Task: estimate the HSE result for a H–vacancy defect pair (H_{i}–V_{O}) in hexagonal La2O3 (P-3m1, trigonal) (charge -3, spin 1, on the O site with 4 La at a mean 2.39 Å, about C3v symmetry, nucleus: La with 7 O at 2.34 to 2.76 Å, 4.02 Å from the atom with the most spin, mean of 6 alike) (remark: hardly checked against measurements for such a metal; not fully relaxed; the orbital term is left out, and may be large; the isotropic part lacks core polarization).
Answer: principal ¹³⁹La hyperfine value (smallest in size) 2.67 MHz, principal ¹³⁹La hyperfine value (middle in size) 2.88 MHz and principal ¹³⁹La hyperfine value (largest in size) 3.15 MHz